Computed values

Mn2NiSi (I-4m2)
functional: PET-OMat-S (machine-learned potential)
cell volume per atom: 11.4 Å3/atom

trigonal Se1 Te5 Zn6 (P3m1)
functional: MACE-MPA-0 (machine-learned potential)
G_VRH: 20.85 GPa
Young's modulus (Voigt–Reuss–Hill average): 54.45 GPa
elastic constant C11: 80.38 GPa
elastic constant C12: 33.43 GPa
elastic constant C13: 26.74 GPa
elastic constant C33: 85.87 GPa

tetragonal Fe1 Mn1 Ni6 (P4/mmm), +2% (001) biaxial strain
functional: PBE
DOS within ~0.2 eV of EF: 0.725 states/eV per atom
spin polarization near EF: -44.48 %
largest single-site spin moment (m_max): 3.400 μB
strain energy: 5.983 meV atom⁻¹
avg. in-plane stress (+ = tension): 4.199 GPa

trigonal As1 Ga1 In1 P1 (P3m1)
functional: PBE
lowest zone-center optical phonon frequency (negative if imaginary): 53.47 cm^-1

tetragonal O9 Sn1 Sr3 Ti2 (P4/mmm), +4.5% (001) biaxial strain
functional: PBE
strain perpendicular to the (001) plane: -2.299 %

trigonal Au1 F6 Sn1 Tl1 (P3m1)
functional: AM05
cell volume per atom: 16.0 Å3/atom

cubic Ba1 Ca1 Mg1 O6 Te1 (F-43m), in the BaSrMgTeO₆ lattice
functional: PBE+D3(BJ)
harmonic average of the effective mass of holes over crystal directions: 1.146 mₑ

trigonal Ge5 Si1 (P3m1)
functional: HSE06
calculated Eg (direct): 1.093 eV